DFT results

Compound; Symmetry; Method; Unscreened free-electron (Drude) plasma energy [eV]; Smallest principal value of unscreened ħω_p [eV]; Lowest plasmon energy [eV]; Q_LSP (−ε′/ε″) at 633 nm; Solar energy absorption of an opaque layer [%]; Luminous transmittance of a 10 nm thick film [%]
La1 Pd2 Pt1 Si1; P4mm; r2SCAN meta-GGA; 4.42; 3.79; 12.56; 0.21; 42; 32